Task: estimate the sX-LDA result for the (112̄0) surface of Li₂BaCaP₂ (space group #164) (6.6-Å-thick slab).
Answer: conduction band minimum below the vacuum level 2.71 eV

Q: What does HSE06 give for a (101̄0) thin film of Na₃Ba₃AsSb₂ (film thickness ~7 Å, plane indexed on the ordered lattice, Sr replacing the outermost Ba atoms)?
A: The conduction band minimum below the vacuum level is 2.91 eV.

Q: What does PBEsol give for the (100) surface of K₅H₄F (space group #71) (7.8-Å-thick slab)?
A: The conduction band minimum below the vacuum level is 0.82 eV.

Q: What does rev-vdW-DF2 give for the (11-20) surface of WMo2AlN4 (space group P3m1) (5.9 Å film)?
A: The conduction band minimum below the vacuum level is 4.06 eV.

Q: What does HISS give for the (100) surface of BaMg2O3 (space group Immm) (5.3 Å film)?
A: The conduction band minimum below the vacuum level is 1.63 eV.

Task: estimate the LDA result for the (010) surface of BaHOBr (space group #62) (6.5-Å-thick slab).
Answer: conduction band minimum below the vacuum level 2.00 eV

Task: estimate the TM result for the (100) surface of Si2CGe (space group Fmm2) (5.2 Å film).
Answer: conduction band minimum below the vacuum level 4.78 eV

Task: estimate the HISS+SOC result for the (100) surface of Cd2ZnTe3 (space group C2) (6.7 Å film).
Answer: conduction band minimum below the vacuum level 3.36 eV